{"formula": "Pt2B2N", "sg": "No. 139", "case": "(114) facet", "xc": "PBE", "specific surface energy [J/m2]": 1.07}